Compound & Symmetry & System & Method & Remark & Result \\
\hline
A15 Cr$_3$Si & - & Al atom occupying a Si lattice site (Al$_\text{Si}$), 1/8 substitution & DFT (PBEsol) & - & DOS within ~0.4 eV of E$_F$ 0.672 states/eV per atom \\
Mg$_2$SnP$_2$ & P-4m2 & - & DFT (PBE) & - & DOS within ~0.4 eV of E$_F$ 0.432 states/eV per atom; highest phonon frequency at q = 0 for the cell used in the calculation 259.9 cm^-1 \\
ordered LiFeP$_{0.5}$As$_{0.5}$ & Cmm2 & +1% biaxial strain in the (110) plane & DFT (PBEsol) & - & DOS within ~0.4 eV of E$_F$ 0.539 states/eV per atom \\
WRuN & P4/nmm & - & DFT (r2SCAN) & - & DOS within ~0.4 eV of E$_F$ 0.656 states/eV per atom \\
fluorite-type PtGa$_2$ & - & Co atom occupying a Pt lattice site (Co$_\text{Pt}$), 1/8 substitution & r2SCAN+rVV10 & doubtful & DOS within ~0.4 eV of E$_F$ 0.431 states/eV per atom \\
NaSn$_2$As$_2$ & R-3m & Si atom occupying an As lattice site (Si$_\text{As}$), 1/14 substitution & DFT-LDA & - & DOS within ~0.4 eV of E$_F$ 0.308 states/eV per atom \\
Nb2AlC MAX phase & P63/mmc & - & DFT (PBE) & - & DOS within ~0.4 eV of E$_F$ 0.371 states/eV per atom \\
Co$_3$AlFe$_2$ & P-3m1 & - & DFT (PBEsol) & - & DOS within ~0.4 eV of E$_F$ 0.490 states/eV per atom; spin polarisation in the vicinity of the Fermi level -20.33 %; largest on-site spin moment 2.800 μB \\
rock-salt AlAs & - & neutral As antisite on the Al site (As$_\text{Al}$), 54-site supercell & DFT (r2SCAN) & doubtful & DOS within ~0.4 eV of E$_F$ 0.292 states/eV per atom \\
Heusler LiPd$_2$Ge & Fm-3m & neutral Pd antisite on the Ge site (Pd$_\text{Ge}$), 32-site supercell & DFT (r2SCAN) & - & DOS within ~0.4 eV of E$_F$ 0.420 states/eV per atom \\
ordered Hf$_{0.5}$Zr$_{0.5}$C & R-3m & - & r2SCAN+rVV10 & doubtful: the k-mesh, or the interpolation on it, may be too coarse & DOS within ~0.4 eV of E$_F$ 0.079 states/eV per atom \\
TaMo2C3 & P-6m2 & - & DFT (r2SCAN) & - & DOS within ~0.4 eV of E$_F$ 0.381 states/eV per atom \\
ordered Ta$_{0.5}$Nb$_{0.5}$SSe & P-6m2 & - & DFT (PBEsol) & doubtful & DOS within ~0.4 eV of E$_F$ 0.670 states/eV per atom \\
TiAlGa2O6 & R3 & - & DFT (PBEsol) & doubtful & DOS within ~0.4 eV of E$_F$ 0.343 states/eV per atom; spin polarisation in the vicinity of the Fermi level 94.45 % \\
MgLaGa & P31m & Li atom occupying a Mg lattice site (Li$_\text{Mg}$), 1/9 substitution & DFT (r2SCAN) & - & DOS within ~0.4 eV of E$_F$ 0.421 states/eV per atom \\
Hf$_2$Zr$_3$NbN$_6$ & P3m1 & Ta atom occupying a Zr lattice site (Ta$_\text{Zr}$) (site 3 of 3), 11.1% Ta substitution & DFT (PBE) & - & DOS within ~0.4 eV of E$_F$ 0.280 states/eV per atom \\
SrAg$_4$AsSb & R3m & Ge atom occupying an As lattice site (Ge$_\text{As}$), 1/4 substitution & MS2 & - & DOS within ~0.4 eV of E$_F$ 0.192 states/eV per atom \\
Pt$_3$PdBi$_8$ & R-3 & - & DFT (PBE) & - & DOS within ~0.4 eV of E$_F$ 0.434 states/eV per atom \\
W & Im-3m & - & DFT (PBE) & - & DOS within ~0.4 eV of E$_F$ 0.483 states/eV per atom \\
AuCu$_2$Sn$_3$ & Cm & Pb atom occupying a Sn lattice site (Pb$_\text{Sn}$) (site 6 of 6), 8.33% Pb substitution & DFT (PBE) & - & DOS within ~0.4 eV of E$_F$ 0.362 states/eV per atom \\
ThCr2Si2-type BaZn$_2$P$_2$ & - & - & TPSS & - & DOS within ~0.4 eV of E$_F$ 0.080 states/eV per atom \\
TiAu$_4$ & C2/m & - & DFT (PBE) & doubtful & DOS within ~0.4 eV of E$_F$ 0.487 states/eV per atom \\
HfZrTiN$_3$ & P3m1 & neutral Ti antisite on the Zr site (Ti$_\text{Zr}$), biaxially strained by +1.5% in the (0001) plane, cell of 24 atoms & DFT-LDA & - & DOS within ~0.4 eV of E$_F$ 0.357 states/eV per atom \\
Be2Ir4GaAl & R-3m & Si substituting for Al, 1 in 4 & DFT (PBEsol) & doubtful: the average over energy may be far from the value at the Fermi level itself, and can even change the other way & DOS within ~0.4 eV of E$_F$ 0.246 states/eV per atom \\
ScSbSeTe2 & R3m & neutral Te vacancy (next to 3 Sc), under -1% of biaxial strain in the (0001) plane (on the ordered crystal's own axes), 35-atom cell & DFT-LDA & doubtful & DOS within ~0.4 eV of E$_F$ 0.277 states/eV per atom \\
W2GeSi3 & Cmmm & V substituting for W (next to 10 Si), 1 in 8 & DFT (r2SCAN) & - & DOS within ~0.4 eV of E$_F$ 0.183 states/eV per atom \\
NiPtSi & P31m & - & r2SCAN+rVV10 & - & DOS within ~0.4 eV of E$_F$ 0.263 states/eV per atom \\
Ag3AsO4 & P-43n & - & DFT (r2SCAN) & doubtful & DOS within ~0.4 eV of E$_F$ 0.056 states/eV per atom \\
EuGe2-type CaSi$_2$ & - & - & DFT (PBE) & - & DOS within ~0.4 eV of E$_F$ 0.173 states/eV per atom \\
LaBC & I4mm & neutral C vacancy (V$_\text{C}$), 24-site supercell & DFT (PBEsol) & - & DOS within ~0.4 eV of E$_F$ 0.427 states/eV per atom \\
WSiGe & Cmmm & Sb atom occupying a Si lattice site (Sb$_\text{Si}$), 1/12 substitution & DFT (PBE) & - & DOS within ~0.4 eV of E$_F$ 0.208 states/eV per atom \\
La$_2$RuFeSi$_2$ & P-4m2 & neutral La vacancy (V$_\text{La}$), 24-site supercell & DFT (PBE) & - & DOS within ~0.4 eV of E$_F$ 0.802 states/eV per atom \\